CoLa2N [P-3m1, #164]
functional: r2SCAN
atomic volume: 22.3 Å^3/atom

hexagonal Bi2Ge2Te5 [P-3m1, #164]
functional: r2SCAN+D4
atomic volume: 31.8 Å^3/atom